C on O's site in wurtzite ZnO (space group P63mc) (neutral, 2 unpaired electrons) was studied in GGA-PBEsol (remark: from a small supercell, whose images affect the defect strongly), where its carbon–zinc distance for the 4 closest zinc neighbors equals 1.98 angstrom and its stretching force constant between carbon and each of its 4 nearest zinc atoms equals 6.1 eV/Å².